Simulation summary

Ca2Pt3Sb in R-3m was studied in DFT-r2SCAN, where its spectral width of the indefinite-permittivity range equals 0.00 eV and its average imaginary part of the interband relative permittivity (800–2500 nm) equals 45.